DFT results

At the r2SCAN on HSE06 geometries level, a defect pair of a Si dopant on a B site and a Mg dopant on a B site in h-BN (at the measured lattice, charge +1, spin 1/2, about C1 symmetry, nucleus: B with 3 N at 1.44 to 1.45 Å, 1.44 Å from the atom with the most spin) (remark: in a test radical the isotropic part was over 25% off the all-electron value) shows an isotropic ¹¹B hyperfine coupling a of -19.0 MHz and an axial ¹¹B hyperfine coupling b (A∥ = a + 2b) of 4.69 MHz.